When (ethylcyclopentadienyl)(pyrrolyl)ruthenium adsorbed on a full inhibitor layer of (dimethylamino)trimethylsilane (bound by SiMe3(NMe2) + H* → SiC3H9* + C2H7N; 0.7 per nm²) on methylated a-SiO₂ representing SiOCH, with surface densities of 2.8 nm⁻² for Si-CH₃ and 1.4 nm⁻² for OH (lateral cell area: 1.45 nm²) is calculated with HSE06-D3(BJ)//r2SCAN+rVV10 (remark: not checked against measurements; one patch of a glass that a learned potential made; the slab may have a lower form), the molecular adsorption energy (negative if bound) is -0.75 eV.